Computed values

short-circuited Cu(111)/wurtzite Zn$_{0.67}$Mg$_{0.33}$O(0001)/Cu(111) capacitor, t = 8 cation planes, ordered alloy with the scarcer cation in zigzag chains, fcc Cu with in-plane lattice set to the film's, abrupt interfaces, single ferroelectric domain, interface that P points away from by r²SCAN+rVV10 (remark: not checked against measurements) => areal number density of film O to electrode Cu contacts 11.0 per nm², minimum distance between O in the film and Cu in the electrode 2.00 Å, average O(film)–Cu(electrode) contact distance 2.11 Å, areal number density of film Zn to electrode Cu contacts 12.2 per nm², minimum distance between Zn in the film and Cu in the electrode 2.81 Å, average Zn(film)–Cu(electrode) contact distance 2.90 Å